thermal ALD of Rh on Rh(111) using Rh(Me-amd)(CO)2 and N2O, doses: 10 Pa for 2 s then 100 Pa for 10 s, with 5 s purges, Me-amd: N,N'-dimethylacetamidinate by a mean-field microkinetic model on rev-vdW-DF2 (worse than guessing on published processes) (remark: this model missed its lab check; the model has no sink for the precursor's carbon, so any that stays limits growth; no growth of Rh, with solid C favoured; that may be false, as this functional puts deposition too far uphill; deposition starts late, within 200 more cycles) => net Rh growth per cycle (200 °C) 0.00 atoms/nm²
plasma-free, thermal ALD of MnP-type RhSi on its own Si-terminated (011) face (indexed with b < a < c), dosing Rh(CH2CHCH2)3 before SiH3N(CH3)2, doses: 10 Pa for 2 s then 100 Pa for 10 s, with 5 s purges by a mean-field microkinetic model on r2SCAN+rVV10//rev-vdW-DF2 (worse than guessing on published processes) (remark: this model missed its lab check; growth from the precursor alone may be false; the precursor already loosens a ligand as it lands; the model has no sink for the precursor's carbon, so any that stays limits growth; unlimited, CVD-like growth from an endless supply of gas, with solid C favoured) => net Rh growth per cycle (400 °C) 3.2 atoms/nm², net Si growth per cycle (400 °C) 4.3 atoms/nm²